Zn4Ag8Ca [I4/mmm, no. 139] | GGA-PBEsol | average volume per atom 17 A^3/atom
Cd4Zr3 [I4/mmm, no. 139] | r²SCAN | D_calc 7.96 g/cm^3 | decomposition energy (negative if stable) 3 meV/atom | atomization energy per atom 3.19 eV/atom | density of states at the Fermi level 0.64 per eV per atom